compound; space group; theory; E_mix (ref. ZnCdGa4O8 and ZnCdAl4O8, both C2/m) [meV atom⁻¹]
ZnCdAl2Ga2O8; C2/m; r2SCAN+D3(BJ); 14.26